Computed values

a parallel bilayer of MoSe2 on WSe2 in AbA BcB stacking (sites lettered from the bottom, anions in capitals, strained to a common lattice, doped by two symmetric gates, carriers at 300 K, atoms held fixed) was studied in r²SCAN+rVV10 (remark: not checked against measurements), where its fraction of holes in layer 1 from the bottom at p = 3×10¹³ cm⁻² equals 0.55, its fraction of holes in layer 2 from the bottom at p = 3×10¹³ cm⁻² equals 0.45, its fraction of holes in layer 1 from the bottom at p = 1×10¹³ cm⁻² equals 0.56, its fraction of holes in layer 2 from the bottom at p = 1×10¹³ cm⁻² equals 0.44, its fraction of holes in layer 1 from the bottom at p = 0.3×10¹³ cm⁻² equals 0.56 and its fraction of holes in layer 2 from the bottom at p = 0.3×10¹³ cm⁻² equals 0.44. Within r²SCAN-D4//ωB97X-D3(BJ), the gas-phase DEA pathway from GaH(OH) to the fragment anion OH⁻ and its neutral counterpart GaH (remark: not checked against measurements) is found to have a thermochemical onset at 0 K of 1.48 eV. Within r2SCAN meta-GGA, an In atom (with a share of the trapped electrons; neighbours O at 2.08, 2.30, 2.40 and 2.42 Å; nearest metal Zn at 2.78 Å; 4.0 Å from the defect) at interstitial H (charge -1; as a hydroxyl; nearest metals Ga at 2.4 Å, Zn at 2.5 Å, Ga at 2.6 Å, Zn at 2.6 Å and Zn at 3.0 Å) in low-density non-crystalline InGaZnO4 (mass density 5.24 g/cm³) (remark: not checked against measurements; a learned potential made the glass; metals trap two of the electrons, and in HSE06 such forms are almost never as stable as charge +1; includes a lasting rearrangement of the glass; without the cell's charged background, about 0.2 eV higher per unit of positive charge; with the core hole its sign may differ) is found to have an initial-state In 1s core-level binding energy shift relative to the In average in the defect-free film of 0.40 eV and an initial-state indium 1s core-electron binding energy minus that of the same atom without the defect of 0.37 eV. Within RPBE//rev-vdW-DF2, the reaction SiF2CH3* → SiFCH3* + F* on Si-terminated hexagonal MoSi2(10-11) (remark: not checked against measurements) is found to have a reaction energy with each species adsorbed separately of 0.01 eV. an isolated pair of neutral Ne and Cu atoms (lowest electronic state found, the interaction energy over the bare nuclei's repulsion) was studied in scalar-relativistic r²SCAN (remark: not checked against measurements), where its screening function of the repulsive pair potential at 1.6 Å equals 0.000815, its screening function of the repulsive pair potential at 1.8 Å equals 0.000389, its screening function of the repulsive pair potential at 2 Å equals 0.000203, its screening function of the repulsive pair potential at 2.2 Å equals 0.000112, its screening function of the repulsive pair potential at 2.4 Å equals 6.15e-05 and its screening function of the repulsive pair potential at 2.6 Å equals 3.2e-05. The etch step (*O)2SiF2 + HF(g) + NH3(g) → (*O)SiF3 + *OH + NH3(g) (HF breaking the Si-O back bond, with NH3 as the proton's relay) on amorphous SiO2 slab carrying 4.1 F atoms per nm² of surface (at the silicon atom that originally has 1.56 and 1.58 Å Si-F bonds and 1.60 and 1.61 Å Si-O bonds, losing the 1.61 Å bond, 1.45 nm² per cell) was studied in HSE06-D3(BJ)//r²SCAN+rVV10 with a ωB97M-V cluster correction (remark: not checked against measurements; one patch of a glass that a learned potential made; one site of one small amorphous model; the surface is metastable, as it has a lower form), where its E_rxn (non-interacting products minus non-interacting reactants) equals -0.34 eV, its reaction energy before product desorption (relative to isolated reactants) equals -1.03 eV and its desorption energy E_des of the volatile product equals 0.70 eV. gaseous Ir(Me-amd)(C2H4) (name: (N,N'-dimethylacetamidinato)(ethylene)iridium) was studied in ωB97X-D3(BJ), where its Ir partial atomic charge (Hirshfeld) equals 0.12 e, its Hirshfeld charge on the N,N'-dimethylacetamidinato ligand equals 0.02 e and its stockholder (Hirshfeld) charge on the coordinated ethene equals -0.14 e. breakdown of Al(CH3)2 already adsorbed on Al/Sc-terminated Al3Sc(111) into Al(CH3)* and CH3* was studied in harmonic transition-state theory on rev-vdW-DF2 (remark: this method missed its lab check on barriers), where its base-10 logarithm of the forward reaction rate constant in s⁻¹ at 200 °C equals 3.7, its base-10 logarithm of the forward reaction rate constant in s⁻¹ at 300 °C equals 5.2, its base-10 logarithm of the forward reaction rate constant in s⁻¹ at 400 °C equals 6.3 and its log₁₀(k_−1/s⁻¹), reverse step, per site with θ = 1 for each reacting adsorbate, T = 300 °C equals 5.6. Within LAK + Landauer transport, nitrogen at a Σ5 coincidence-site-lattice symmetric tilt boundary in fcc Cu, (310) plane and [001] tilt axis (interstitial solute, 4.95×10¹⁴ atoms/cm²) (remark: the same calculation in r2SCAN missed its lab check on pure metals' clean boundaries; may not be converged) is found to have a solute-induced increase in specific grain boundary resistance of 0.827 fΩ m², an areal resistance of 0.984 fΩ m², an average reflection probability R of 52.9 % and a Landauer conductance per unit area of 0.5371 ×10¹⁵ S/m². An N atom (bonded to 3 C, and to Mo of the surface) of intact adsorbed NMe3 on Mo(110) with one threefold-site O atom per two top-layer Mo atoms (2×1 periodicity) (θ = 0.89 nm⁻²) was studied in PBEsol ΔSCF on r²SCAN+rVV10 geometries (remark: not checked against measurements), where its core-level N 1s binding-energy shift (relative to N bonded to 3 C in gaseous NMe3, after adding the adsorbate-free surface's work function) equals 0.02 eV. Within B2GP-PLYP-D3(BJ)//ωB97X-D3(BJ), the reaction HCNH(g) → NH(g) + CH(g) (parent molecule: iminomethyl radical) (remark: not checked against measurements) is found to have a bond dissociation energy at 0 K of 6.96 eV. the TaI5···SiCl2 reactant complex on the gas-phase insertion pathway to Ta(SiCl2I)I4 (singlet state) was studied in ωB97X-D3(BJ), where its entropy relative to the separated reactants at 298 K and 1 bar equals -168.4 J/(mol K), its Ta–Cl bond length (additional bond between the reactants) equals 2.55 Å, its MBO of the extra Ta–Cl bond between the two reactants equals 0.58 and its Hirshfeld fragment charge (first reactant) equals 0.08 e. Within transition-state theory on HSE06-D3(BJ)//r²SCAN+rVV10, the reaction O-H* + MoOF4 → O-MoOF3* + HF on m-ZrO2(-111) hydroxylated with 4.5 bridging OH nm⁻² (1.33 nm² slab cell, gas phase at 10 Pa) (remark: not checked against measurements; other bonds change too) is found to have an Arrhenius activation energy for desorption of the gaseous product at 250 °C of 0.76 eV and a log10(k_des/s⁻¹) of the gaseous product at 250 °C of 8.5. gaseous MoOF (name: fluorooxomolybdenum) was studied in ωB97M-V//ωB97X-D3(BJ) (remark: the doublet is spin-contaminated, so the true gap may differ much), where its E_el(doublet) − E_el(quartet) equals 0.43 eV. Within r²SCAN+rVV10, the reaction N-H* + Mo(NMe2)4 → N-Mo(NMe2)3* + HNMe2 (Mo(NMe2)4 = tetrakis(dimethylamido)molybdenum) on AlN(0001) surface terminated by NH2 on three quarters of the top Al and by NH3 on the remaining quarter (1.00 nm² of surface per supercell) (remark: a structure isn't fully relaxed; the polar slab has an unscreened field) is found to have a Mo–N bond length of the newly formed bond in the product of 2.27 Å. Within rev-vdW-DF2 on r²SCAN+rVV10 geometries, one Re atom on free-standing pristine monolayer 1H-MoS2 (remark: not checked against measurements; the top is a crossing of two electronic states; assumes that the spin changes freely; a lower state that displaces an atom of the sheet isn't counted) is found to have a penetration barrier through the sheet from the most stable site of 2.50 eV.